With LAK on r²SCAN geometries, we obtain for an O atom (bonded to 1 In and 3 Zn at 1.90 to 2.17 Å) in amorphous InZnO_x (In/Zn = 1/1) (defect-free, quenched sample 2) (remark: such values missed their lab check; a learned potential made the glass) a ¹⁷O quadrupolar coupling constant C_Q of 4.14 MHz.

With HSE06 on r²SCAN geometries, we obtain for an O atom (bonded to 2 In and 2 Zn; 3.16 Å from the defect) at an O vacancy (charge +2; the missing O was bonded to 1 In and 3 Zn; nearest metals Zn at 2.0 Å, Zn at 2.0 Å, Zn at 2.3 Å, In at 2.7 Å and In at 3.3 Å) in amorphous In-Zn oxide (In:Zn = 2:1) (remark: such values missed their lab check; a learned potential made the glass) a ¹⁷O quadrupolar coupling constant C_Q of 0.93 MHz.

With r2SCAN, we obtain for an O atom (bonded to 1 In and 2 Ga; 3.19 Å from the defect) at an O vacancy (charge 0; the missing O was bonded to 2 In and 1 Ga; nearest metals Ga at 1.6 Å, In at 1.7 Å, In at 2.5 Å, In at 3.5 Å and In at 3.5 Å) in amorphous InGaZnO4 quenched at 270 K/ps (remark: such values missed their lab check; a learned potential made the glass) a ¹⁷O quadrupolar coupling constant C_Q of 6.13 MHz and a η (EFG) of 0.36.

With HSE06 on r²SCAN geometries, we obtain for an O atom (bonded to 1 In and 3 Ga at 1.87 to 2.34 Å) in amorphous In-Ga-Zn oxide (In:Ga:Zn = 1:4:1) (defect-free, quenched sample 1) (remark: such values missed their lab check; a learned potential made the glass) a ¹⁷O quadrupolar coupling constant C_Q of 3.69 MHz.

With r²SCAN with semicore states, we obtain for an O atom (bonded to 1 In, 1 Ga and 2 Zn at 1.89 to 2.32 Å) in In-Ga-Zn oxide (amorphous, 1:1:2 metal atomic ratio) (defect-free, quenched sample 4) (remark: such values missed their lab check; a learned potential made the glass) a ¹⁷O quadrupolar coupling constant C_Q of 2.79 MHz.

Calculations on an O atom (bonded to 4 In; 3.51 Å from the defect) at an O vacancy (charge +2; the missing O was bonded to 4 In; nearest metals In at 2.1 Å, In at 2.2 Å, In at 2.4 Å, In at 2.8 Å and In at 3.6 Å) in amorphous InZnO_x (In/Zn = 5/1) with LAK on r²SCAN geometries (remark: such values missed their lab check; a learned potential made the glass) yield a ¹⁷O quadrupolar coupling constant C_Q of 2.29 MHz.

Calculations on an O atom (bonded to 2 In and 1 Ga; 3.99 Å from the defect) at interstitial H (charge +1; as a hydroxyl; nearest metals In at 2.4 Å, In at 2.6 Å, In at 2.7 Å, Zn at 2.7 Å and In at 3.1 Å) in In-Ga-Zn oxide (amorphous, 4:1:1 metal atomic ratio) with LAK on r²SCAN geometries (remark: such values missed their lab check; a learned potential made the glass) yield a ¹⁷O quadrupolar coupling constant C_Q of 4.05 MHz.

Calculations on an O atom (bonded to 1 In and 2 Ga at 1.83 to 2.19 Å) in In-Ga-Zn oxide (amorphous, 2:3:1 metal atomic ratio) (defect-free, quenched sample 1) with r²SCAN with semicore states (remark: such values missed their lab check; a learned potential made the glass) yield a ¹⁷O quadrupolar coupling constant C_Q of 5.76 MHz.

Calculations on an O atom (bonded to 3 Zn; 1.65 Å from the defect) at interstitial H (charge +1; as a hydroxyl; nearest metals Zn at 2.4 Å, Ga at 2.5 Å, Zn at 2.6 Å, Zn at 2.8 Å and Zn at 2.9 Å) in amorphous In-Ga-Zn oxide (In:Ga:Zn = 1:3:6) with HSE06 on r²SCAN geometries (remark: such values missed their lab check; a learned potential made the glass) yield a ¹⁷O quadrupolar coupling constant C_Q of 2.73 MHz.

Calculations on an O atom (bonded to 1 In, 1 Ga and 1 Zn at 1.84 to 2.05 Å) (the lower in coupling of 2 such) in In-Ga-Zn oxide (amorphous, 2:2:1 metal atomic ratio) (defect-free, quenched sample 6) with HSE06 on r²SCAN geometries (remark: such values missed their lab check; a learned potential made the glass) yield a ¹⁷O quadrupolar coupling constant C_Q of 5.48 MHz.

With r2SCAN, we obtain for an O atom (bonded to 1 In and 2 Ga; 3.47 Å from the defect) at interstitial H (charge +1; as a hydroxyl; nearest metals In at 2.7 Å, Ga at 2.7 Å, In at 2.7 Å, Ga at 2.8 Å and In at 2.9 Å) in amorphous InGaO_x (In/Ga = 1/1) (remark: such values missed their lab check; a learned potential made the glass; includes a lasting rearrangement of the glass) a ¹⁷O quadrupolar coupling constant C_Q of 5.39 MHz and a η (EFG) of 0.42.

Calculations on an O atom (bonded to 1 In and 3 Zn at 1.92 to 2.16 Å) in amorphous InZnO_x (In/Zn = 1/3) (defect-free, quenched sample 2) with r²SCAN with semicore states (remark: such values missed their lab check; a learned potential made the glass) yield a ¹⁷O quadrupolar coupling constant C_Q of -1.00 MHz.

Calculations on an O atom (neighbours In at 2.11 Å (which has 6 O), In at 2.12 Å (6 O), In at 2.14 Å (5 O), In at 2.32 Å (6 O); 3.54 Å from the defect) at an O vacancy (charge +2; the missing O was bonded to 3 In; nearest metals In at 1.9 Å, In at 2.2 Å, In at 2.6 Å, In at 3.5 Å and In at 3.7 Å) in amorphous In-Ga-Zn oxide (In:Ga:Zn = 10:1:1) with LAK on r²SCAN geometries (remark: such values missed their lab check; a learned potential made the glass; the structure isn't a minimum in HSE06; includes a lasting rearrangement of the glass) yield a ¹⁷O quadrupolar coupling constant C_Q of 2.11 MHz and a η (EFG) of 0.65.

With HSE06 on r²SCAN geometries, we obtain for an O atom (bonded to 3 Ga; 3.38 Å from the defect) at interstitial H (charge +1; as a hydroxyl; nearest metals In at 2.4 Å, Ga at 2.6 Å, In at 2.7 Å, In at 2.9 Å and Ga at 3.2 Å) in amorphous InGaO_x (In/Ga = 3/1) (remark: such values missed their lab check; a learned potential made the glass) a ¹⁷O quadrupolar coupling constant C_Q of 3.44 MHz.

With r²SCAN with semicore states, we obtain for an O atom (bonded to 2 In and 2 Zn at 1.92 to 2.59 Å) in amorphous InZnO_x (In/Zn = 1/2) (defect-free, quenched sample 2) (remark: such values missed their lab check; a learned potential made the glass) a ¹⁷O quadrupolar coupling constant C_Q of 2.01 MHz.

With LAK on r²SCAN geometries, we obtain for an O atom (bonded to 3 Ga and 1 Zn at 1.87 to 2.15 Å) in amorphous In-Ga-Zn oxide (In:Ga:Zn = 1:2:1) (defect-free, quenched sample 3) (remark: such values missed their lab check; a learned potential made the glass) a ¹⁷O quadrupolar coupling constant C_Q of 3.36 MHz.

With HSE06 on r²SCAN geometries, we obtain for an O atom (bonded to 2 Ga and 1 Zn; 2.43 Å from the defect) at an O vacancy holding two H (charge 0; as two H on metals; the missing O was bonded to 3 Ga; nearest metals Ga at 1.6 Å, Ga at 2.2 Å, Ga at 3.1 Å, Zn at 3.2 Å and Ga at 3.3 Å) in amorphous GaZnO_x (Ga/Zn = 2/1) (remark: such values missed their lab check; a learned potential made the glass; the sign means little, as η is near 1) a ¹⁷O quadrupolar coupling constant C_Q of -3.61 MHz.

With HSE06 on r²SCAN geometries, we obtain for an O atom (bonded to 2 In and 2 Zn; 2.49 Å from the defect) at an O vacancy holding one H (charge -1; as H on metal; the missing O was bonded to 3 In and 1 Zn; nearest metals In at 1.9 Å, In at 2.2 Å, In at 2.2 Å, In at 2.4 Å and Zn at 2.9 Å) in In-Ga-Zn oxide (amorphous, 4:2:3 metal atomic ratio) (remark: such values missed their lab check; a learned potential made the glass; it may ionize in a larger cell; metals trap two of the electrons, and in HSE06 such forms are almost never as stable as charge +1; the sign means little, as η is near 1) a ¹⁷O quadrupolar coupling constant C_Q of 3.06 MHz.

Calculations on an O atom (of a hydroxyl; neighbours Ga at 1.90 Å (which has 4 O), Ga at 1.93 Å (5 O); H at 0.996 Å; 1.0 Å from the defect) at an O vacancy holding two H (charge +2; as one H on metal and a hydroxyl; the missing O was bonded to 2 Ga and 2 Zn; nearest metals Ga at 1.8 Å, Zn at 2.2 Å, Ga at 2.3 Å, Zn at 2.5 Å and Ga at 3.2 Å) in amorphous GaZnO_x (Ga/Zn = 5/1) with r2SCAN (remark: such values missed their lab check; a learned potential made the glass; the sign means little, as η is near 1) yield a ¹⁷O quadrupolar coupling constant C_Q of 6.29 MHz and a η (EFG) of 0.84.

Calculations on an O atom (bonded to 1 In and 3 Zn; 2.68 Å from the defect) at an O vacancy holding two H (charge +2; as one H on metal and a hydroxyl; the missing O was bonded to 1 In and 3 Zn; nearest metals Zn at 1.8 Å, In at 2.0 Å, Zn at 2.4 Å, Zn at 2.4 Å and In at 3.6 Å) in In-Ga-Zn oxide (amorphous, 5:1:6 metal atomic ratio) with HSE06 on r²SCAN geometries (remark: such values missed their lab check; a learned potential made the glass; includes a lasting rearrangement of the glass) yield a ¹⁷O quadrupolar coupling constant C_Q of 2.36 MHz.

With HSE06 on r²SCAN geometries, we obtain for an O atom (bonded to 4 In at 2.12 to 2.30 Å) in In-Ga-Zn oxide (amorphous, 3:2:1 metal atomic ratio) (defect-free, quenched sample 2) (remark: such values missed their lab check; a learned potential made the glass) a ¹⁷O quadrupolar coupling constant C_Q of -2.29 MHz.

Calculations on an O atom (bonded to 4 In; 3.09 Å from the defect) at an O vacancy (charge 0; the missing O was bonded to 3 In; nearest metals In at 1.7 Å, In at 2.0 Å, In at 2.6 Å, In at 3.8 Å and In at 3.8 Å) in non-crystalline In2O3 with LAK on r²SCAN geometries (remark: such values missed their lab check; a learned potential made the glass; it may ionize in a larger cell) yield a ¹⁷O quadrupolar coupling constant C_Q of 2.27 MHz.

Calculations on an O atom (bonded to 1 Ga and 3 Zn; 3.56 Å from the defect) at interstitial H (charge +1; as a hydroxyl; nearest metals Zn at 2.5 Å, Zn at 2.7 Å, Zn at 2.8 Å, Ga at 2.8 Å and Ga at 3.1 Å) in amorphous GaZnO_x (Ga/Zn = 1/2) with r2SCAN (remark: such values missed their lab check; a learned potential made the glass; includes a lasting rearrangement of the glass) yield a ¹⁷O quadrupolar coupling constant C_Q of 2.08 MHz and a η (EFG) of 0.29.

Calculations on an O atom (bonded to 4 Zn; 2.61 Å from the defect) at an O vacancy (charge 0; the missing O was bonded to 4 Zn; nearest metals Zn at 1.5 Å, Zn at 1.6 Å, Zn at 2.3 Å, Zn at 2.4 Å and Zn at 3.6 Å) in amorphous GaZnO_x (Ga/Zn = 1/5) with LAK on r²SCAN geometries (remark: such values missed their lab check; a learned potential made the glass) yield a ¹⁷O quadrupolar coupling constant C_Q of 1.86 MHz.

With r2SCAN, we obtain for an O atom (bonded to 2 In, 1 Ga and 1 Zn at 1.81 to 2.32 Å) in In-Ga-Zn oxide (amorphous, 3:1:2 metal atomic ratio) (defect-free, quenched sample 7) (remark: such values missed their lab check; a learned potential made the glass) a ¹⁷O quadrupolar coupling constant C_Q of -3.37 MHz and a η (EFG) of 0.73.

Calculations on an O atom (bonded to 4 Zn; 2.97 Å from the defect) at an O vacancy holding one H (charge -1; as H on metal; the missing O was bonded to 4 Zn; nearest metals Zn at 1.8 Å, Zn at 1.9 Å, Zn at 2.4 Å, Zn at 2.6 Å and Zn at 3.2 Å) in amorphous InZnO_x (In/Zn = 1/5) with HSE06 on r²SCAN geometries (remark: such values missed their lab check; a learned potential made the glass; it may ionize in a larger cell; metals trap two of the electrons, and in HSE06 such forms are almost never as stable as charge +1; the sign means little, as η is near 1) yield a ¹⁷O quadrupolar coupling constant C_Q of 2.19 MHz.

With HSE06 on r²SCAN geometries, we obtain for an O atom (neighbours Ga at 1.81 Å (which has 4 O), Ga at 1.89 Å (6 O), In at 2.03 Å (5 O); 2.52 Å from the defect) at an O vacancy (charge 0; the missing O was bonded to 2 In and 2 Ga; nearest metals Ga at 1.8 Å, In at 1.8 Å, Ga at 2.2 Å, In at 2.8 Å and Ga at 3.5 Å) in amorphous InGaO_x (In/Ga = 1/2) (remark: such values missed their lab check; a learned potential made the glass; includes a lasting rearrangement of the glass) a ¹⁷O quadrupolar coupling constant C_Q of 5.52 MHz and a η (EFG) of 0.11.